Computed values

Crystal  Symmetry  Theory  Remark  Energy relative to the composition-weighted average of InSe and AlSe in their C2/m forms [meV atom⁻¹]
AlIn3Se4  P1  GGA-PBEsol  doubtful: it includes the strain energy of another functional's geometry  -1.512
AlInSe2  P1  GGA-PBEsol  doubtful: it includes the strain energy of another functional's geometry  -8.340